First-principles data

Zr2BiAsSe2 (Cm) / rSCAN (remark: doubtful: it includes the strain energy of another functional's geometry) / energy of mixing from ZrAsSe and ZrBiSe in the Immm structure: -15.95 meV/atom